First-principles data

When Ag2GeO2 in C2/c (+2% uniaxial strain along [001]) is calculated with MACE-MPA-0 (machine-learned potential), the energy difference ΔE with respect to the unstrained lattice is 1.853 meV atom⁻¹ and the axial stress under uniaxial loading (tensile positive) is 1.742 GPa.